Calculated properties

Crystal	Symmetry	System	Method	Remark	Adsorption energy per N atom (against ½ N2, negative if bound, without zero-point energy) [eV]
Ta	Im-3m	free-standing 0.7 nm thick (110) film, 3 atomic layers, with 6.5 N atoms/nm² adsorbed in an ordered layer on the top face	r2SCAN	not checked against measurements	-2.50
scandium trialuminide (Al3Sc)	Pm-3m, cubic	unsupported 1.02-nm-thick nanosheet with (100) faces, made, 5 atomic layers, Al-terminated on both sides, ordered N adlayer of 6 atoms/nm² on the top surface	PBEsol on rescaled r2SCAN geometries	not checked against measurements	-1.24
Rh	Fm-3m	free-standing 0.67 nm thick (110) film, 5 atomic layers, with 9.8 N atoms/nm² adsorbed in an ordered layer on the top face	r2SCAN	not checked against measurements; magnetic here, unlike the bulk, perhaps spuriously	-0.05
molybdenum phosphide (MoP)	P-6m2, hexagonal	unsupported 0.8-nm-thick nanosheet with (0001) faces, made, 5 atomic layers, Mo-terminated on both sides, ordered N adlayer of 5.5 atoms/nm² on the top surface	r2SCAN	not checked against measurements; for the clean film: magnetic here, unlike the bulk, perhaps spuriously	-2.24
iridium (Ir)	Fm-3m, cubic	unsupported 1.78-nm-thick nanosheet with (111) faces, made, slab of 8 atomic layers, ordered N adlayer (7.8 atoms/nm²) on the top surface	RPBE on rescaled r2SCAN geometries	not checked against measurements	0.54
nickel monosilicide (NiSi)	Pnma, orthorhombic	unsupported 1.84-nm-thick nanosheet with (010) faces, made, slab of 11 atomic layers, ordered N adlayer (3.5 atoms/nm²) on the top surface	PBEsol on rescaled r2SCAN geometries	not checked against measurements	-1.18
cobalt monosilicide (CoSi)	P213, cubic	unsupported 0.66-nm-thick nanosheet with (100) faces, made, 12 atomic planes, top and bottom both Co/Si-terminated, each 0.87 Å from the next Co/Si layer inward as cut, ordered overlayer of 5.2 N adatoms per nm² on the upper surface	r2SCAN	not checked against measurements; magnetic here, unlike the bulk, perhaps spuriously	-0.07
ruthenium aluminide (RuAl)	Pm-3m, cubic	unsupported 1.12-nm-thick nanosheet with (111) faces, made, 13 atomic layers, Al-terminated on both sides, ordered N adlayer of 6.5 atoms/nm² on the top surface	RPBE on rescaled r2SCAN geometries	not checked against measurements	0.41